DFT results

| Compound | Symmetry | System | Theory | Remark | Result |
|---|---|---|---|---|---|
| Ta4Mo2C3 | P3m1 | on the lattice of Ta4Cr2C3 | HSE06 | - | bulk modulus K 380 GPa |
| monoclinic Cd$_{2}$Sn$_{3}$O$_{8}$ | #12 | - | PBEsol | doubtful | direction-averaged optical dielectric constant 4.440; n$_{avg}$ (long-wavelength limit, mean over directions) 2.107 |